Calculations on La$_{5}$IrGe$_{2}$ [Pbam, #55] with DFT-r2SCAN yield a formation enthalpy of -0.85 eV atom⁻¹.

Calculations on Sr2Cr2F10·H2O [Cmce] with r2SCAN+U yield a formation enthalpy of -3.16 eV atom⁻¹.

Calculations on BaCeW$_{2}$N$_{6}$ [Amm2, #38] with DFT-r2SCAN yield a formation enthalpy of -1.04 eV atom⁻¹.

Calculations on Ni$_{2}$SbTe$_{3}$ [C2/m, #12] with DFT-r2SCAN yield a formation enthalpy of -0.20 eV atom⁻¹.

Calculations on Pd$_{2}$Si [Pnma, #62] with DFT-r2SCAN yield a formation enthalpy of -0.68 eV atom⁻¹. As measured, Pd2Si (P-62m) has a formation enthalpy of -240 kJ/mol (298 K).

Calculations on LuB$_{4}$ [P4/mbm, #127] with DFT-r2SCAN yield a formation enthalpy of -0.60 eV atom⁻¹.

With r2SCAN+rVV10, we obtain for C$_{9}$H$_{10}$N$_{2}$O [P$\bar{1}$, #2] a formation enthalpy of -0.13 eV atom⁻¹.

With DFT-r2SCAN, we obtain for BIBO (BiB$_{3}$O$_{6}$) a formation enthalpy of -2.29 eV atom⁻¹.

Calculations on ZrCo3B2 [R-3m] with DFT-r2SCAN yield a formation enthalpy of -0.48 eV atom⁻¹.

Calculations on BaLaRuIn$_{2}$ [P4/mmm, #123] with DFT-r2SCAN yield a formation enthalpy of -0.45 eV atom⁻¹.

With DFT-r2SCAN, we obtain for TiW [Cmmm, #65] a formation enthalpy of 0.02 eV atom⁻¹.

With r2SCAN+rVV10, we obtain for monoclinic Ba₂SrLaS₄ [P2/m] a formation enthalpy of -2.44 eV atom⁻¹.

Calculations on CeTiSbO$_{6}$ [P312, #149] with r2SCAN+U yield a formation enthalpy of -2.90 eV atom⁻¹.

With DFT-r2SCAN, we obtain for Mn$_{2}$GaSe$_{4}$ [Fd$\bar{3}$m, #227] a formation enthalpy of -0.77 eV atom⁻¹.

With DFT-r2SCAN, we obtain for Ti$_{6}$ZnBi$_{2}$ [P$\bar{6}$2m, #189] a formation enthalpy of -0.19 eV atom⁻¹.

Calculations on Nb$_{5}$Ru$_{6}$Sn [Immm, #71] with DFT-r2SCAN yield a formation enthalpy of -0.28 eV atom⁻¹.